{"compound": "triclinic C₅H₄O₂N₄", "space_group": "P1̄, No. 2", "system": "Rh_N", "method": "r2SCAN+rVV10, against HSE06's band edges", "defect's donor level, below the conduction-band bottom [eV]": 2.57, "defect's acceptor level, above the valence-band top [eV]": 2.52, "defect's deepest level, from the nearer band edge [eV]": 0.64}
{"compound": "orthorhombic KPd₂Hg₃", "space_group": "Cmcm, No. 63", "method": "r2SCAN", "formation energy [eV per atom]": -0.28}